Calculated properties

- an intermediate of the gas-phase ligand exchange IrF6 + BCl3 → IrClF5 + BCl2F, quartet, whose only reacting bonds are the old Ir-F and the new B-F: ωB97X-D3(BJ) Ir–F distance (bond broken in the reaction) 2.04 angstrom, MBO of the Ir–F bond that breaks in the reaction 0.39, B–Cl distance (bond broken in the reaction) 3.74 angstrom, MBO of the B–Cl bond that breaks in the reaction 0.00, Ir-Cl internuclear distance for the bond formed in going from reactants to products 4.45 angstrom, Ir–Cl Mayer BO (bond made in the reaction) 0.00